{"compound": "hydroxylated wurtzite ZnO(0001), with 5.6 bridging OH per nm²", "system": "O atom (in C3H9O3Sn; bonded to C and Sn, and to Zn of the surface) of the adsorbed product of the step O-H* + Sn(OMe)4 → O-Sn(OMe)3* + MeOH, coverage 0.92 per nm²", "method": "HSE06 ΔSCF on r²SCAN+rVV10 geometries", "remark": "its lab check passed, but had no case like this; the slab has an unscreened polarization field; the slab's own field lowers the top's lines by roughly 0.2 eV against the substrate's; the product may have lower forms", "O 1s binding energy (referenced to the vacuum level of the adsorbate-free surface, calibrated to one measured line) [eV]": 534.88, "XPS chemical shift of O 1s from the substrate component [eV]": 1.76}
{"compound": "bare Cu2O(111)", "system": "surface O atom (bonded to 3 Cu, and to Si of the adsorbate; 0.3 Å above the adsorbate-free surface's top heavy atom) beside reacted Si2Cl6 (split into Cl4Si2 (on Cu and O) and 2 × Cl (on Cu)), coverage 0.81 per nm²", "method": "PBEsol ΔSCF on r²SCAN+rVV10 geometries", "remark": "its lab check passed, but had no case like this; another termination may be more stable; the surface is metastable, as it has a lower form; other products may be lower; less sure, as electrons probably drifted into a level that the hole pulls down", "O 1s binding energy (referenced to the vacuum level of the adsorbate-free surface, calibrated to one measured line) [eV]": 536.33, "XPS chemical shift of O 1s from the substrate component [eV]": 0.32}